{"compound": "La2AsSe", "space_group": "I41/amd", "system": "neutral missing La atom (VLa), 32-atom supercell", "method": "r2SCAN+SOC", "electronic density of states near the Fermi level (within about 0.4 eV) [states/eV per atom]": 0.316}
{"compound": "WIr8", "space_group": "I4/mmm", "system": "(001) surface, 5.8 Å film", "method": "hybrid DFT (HSE06)", "remark": "doubtful: it includes the strain energy of another functional's geometry", "surface energy [J/m^2]": 3.7}
{"compound": "CaTaNO2 (100) surface", "space_group": "I4/mcm", "system": "5.4 Å thick", "method": "HSEsol", "theoretical direct band gap [eV]": 3.641, "experiment": "bulk CaTaNO2 (perovskite, Pnma): optical gap 2.4 eV (powder, 298 K, diffuse reflectance onset)"}
{"compound": "Pb3ZnSTe3", "space_group": "Amm2", "method": "optPBE-vdW", "theoretical maximum gap around the Fermi energy [eV]": 0.816, "theoretical HOMO-LUMO energy gap ΔEHL [eV]": 0.816}
{"compound": "MgSc4Cu5", "space_group": "P4/mmm", "system": "neutral missing Sc atom (VSc) (site 1 of 2), 40-atom supercell", "method": "DFT (r2SCAN)", "electronic density of states near the Fermi level (within about 0.4 eV) [states/eV per atom]": 0.654}
{"compound": "RbLiCl2 (100) surface", "space_group": "Cmcm", "system": "8.2 Å thick", "method": "hybrid DFT (HSE06)", "VBM depth below vacuum [eV]": 7.3}
{"compound": "In5Ga2As7", "space_group": "I-4m2", "method": "SOGGA", "theoretical HOMO-LUMO energy gap ΔEHL [eV]": 0.000}
{"compound": "Pd9ZnBi2", "space_group": "P4/mmm", "method": "r2SCAN-L", "remark": "doubtful: it includes the strain energy of another functional's geometry", "heat of formation [eV/atom]": -0.3}
{"compound": "Ba2La2Zr3TiN10", "space_group": "I4mm", "method": "PET-MAD-S 1.6 (machine-learned potential)", "GH [GPa]": 56.34, "Hill-averaged Young's modulus [GPa]": 148.3, "highest zone-center phonon frequency of the computed cell [1/cm]": 798.8, "ΔE_mix vs. P4/mmm BaLaTi2N5 and P4/mmm BaLaZr2N5 [meV per atom]": 3.297, "Poisson's ratio (Hill)": 0.316, "speed of sound (longitudinal, polycrystalline) [km s⁻¹]": 5.937}
{"compound": "Ba2AgIn3Sn4", "space_group": "P-4m2", "system": "neutral Ag-on-In antisite (5-fold site), 30-atom cell", "method": "DFT (r2SCAN)", "electronic density of states near the Fermi level (within about 0.4 eV) [states/eV per atom]": 0.330}
{"compound": "BeOsSi", "space_group": "I4mm", "method": "DFT-PBEsol", "electron effective mass m* [m0]": 0.52}
{"compound": "TaVMoC2", "space_group": "R3m", "system": "neutral antisite vanadium on the Mo sublattice, 35-atom supercell, referenced to the pure elements", "method": "DFT (r2SCAN)", "formation energy E_f [eV]": -0.8}
{"compound": "Sc4WRu5", "space_group": "P4/mmm", "method": "optB88-vdW", "remark": "doubtful: it includes the strain energy of another functional's geometry", "heat of formation [eV/atom]": -0.5}
{"compound": "RhNi3 (111) surface", "space_group": "Pm-3m", "system": "4.1 Å thick", "method": "PBEsol+DMFT", "largest long-lived d-shell local moment in the paramagnetic state [Bohr magnetons]": 0.419, "maximum equal-time d-shell moment [Bohr magnetons]": 1.232, "QP mass enhancement": 2.230}
{"compound": "Zr2Pd3Te10", "space_group": "P-1", "system": "neutral missing Te atom (VTe) (site 3 of 5), 30-atom supercell", "method": "HSE06+D3(BJ)", "electronic density of states near the Fermi level (within about 0.4 eV) [states/eV per atom]": 0.311}
{"compound": "Zr10Si7", "space_group": "P-31m", "system": "Ti at the Zr position (TiZr) (site 1 of 3), substitution level 1/30", "method": "DFT (r2SCAN)", "electronic density of states near the Fermi level (within about 0.4 eV) [states/eV per atom]": 0.570}
{"compound": "MgLaCuGa", "space_group": "F-43m", "system": "neutral antisite La on the Mg sublattice (LaMg), 32-atom supercell", "method": "DFT-PBEsol", "electronic density of states near the Fermi level (within about 0.4 eV) [states/eV per atom]": 0.495}
{"compound": "In4AlN5", "space_group": "Cm", "system": "(010) surface, 6.9 Å film", "method": "hybrid DFT (HSE06)", "electron affinity χ [eV]": 4.2}
{"compound": "SC16 gallium arsenide", "space_group": "Pa-3", "system": "W at the Ga position (WGa), substitution level 1/16", "method": "DFT (r2SCAN)", "remark": "doubtful: the moment doesn't fit the electron count, so bands are partly filled on this k-mesh", "net spin magnetic moment per cell [Bohr magnetons]": 1.592, "maximum spin magnetic moment on a single atom [Bohr magnetons]": 1.340}
{"compound": "Mg4ZrAg5", "space_group": "P4/mmm", "system": "(110) surface, 9.0 Å film", "method": "DFT-PBEsol", "vacuum work function [eV]": 4.0}
{"compound": "Co4NiCu2", "space_group": "R-3m", "method": "PET-OMat-S (machine-learned potential)", "frequency of the lowest Γ-point optical mode (negative values denote imaginary frequencies) [1/cm]": 57.92}
{"compound": "Sc2MoGa5", "space_group": "I4mm", "method": "r2SCAN+SOC", "electronic density of states near the Fermi level (within about 0.2 eV) [states/eV per atom]": 0.413}
{"compound": "Ta2Pt4Ni3 (001) surface", "space_group": "C2/m", "system": "15.1 Å thick", "method": "SG4", "remark": "doubtful: it includes the strain energy of another functional's geometry", "surface energy [J/m^2]": 2.8}
{"compound": "AlHfNbO6", "space_group": "P42nm", "system": "neutral antisite Nb on the Hf sublattice (NbHf), 36-atom supercell", "method": "DFT (r2SCAN)", "net spin magnetic moment per cell [Bohr magnetons]": 1, "maximum spin magnetic moment on a single atom [Bohr magnetons]": 0.300}
{"compound": "AgP3O8 (110) surface", "space_group": "C2/m", "system": "12.3 Å thick", "method": "hybrid DFT (HSE06)", "electron affinity χ [eV]": 3.2}
{"compound": "InGaSb2", "space_group": "R3m", "system": "Pb substituting for In (site 2 of 2), 1 in 8", "method": "BEEF-vdW", "electronic density of states near the Fermi level (within about 0.4 eV) [states/eV per atom]": 0.133}
{"compound": "Au3Sn4", "space_group": "C2/m", "system": "(100) surface, 7.5 Å film", "method": "DFT-PBEsol", "electronic density of states near the Fermi level (within about 0.2 eV) [states/eV per atom]": 0.513}
{"compound": "scheelite-type YVO4", "space_group": "I41/a", "system": "Pt substituting for V, 1 in 4", "method": "hybrid DFT (HSE06)", "theoretical HOMO-LUMO energy gap ΔEHL [eV]": 1.344, "net spin magnetic moment per cell [Bohr magnetons]": 1, "maximum spin magnetic moment on a single atom [Bohr magnetons]": 0.423}
{"compound": "Zn2MnPN4", "space_group": "Fmm2", "method": "DFT (r2SCAN)", "cell length a [Å]": 6.325, "cell length b [Å]": 6.327, "unit cell dimension c [Å]": 8.540}
{"compound": "SrAgIn2Sn (100) surface", "space_group": "I4mm", "system": "6.9 Å thick", "method": "DFT-PBEsol", "electronic density of states near the Fermi level (within about 0.2 eV) [states/eV per atom]": 0.439}
{"compound": "AgInSn3", "space_group": "C2/m", "system": "(001) surface, 17.4 Å film", "method": "HISS", "remark": "doubtful: it includes the strain energy of another functional's geometry", "surface energy [J/m^2]": 0.5}
{"compound": "V2Pt9Au", "space_group": "P4/mmm", "system": "neutral missing Pt atom (Va_{Pt}) (site 3 of 4), 24-atom supercell", "method": "v2-sregTM", "remark": "doubtful", "net spin magnetic moment per cell [Bohr magnetons]": 1.592}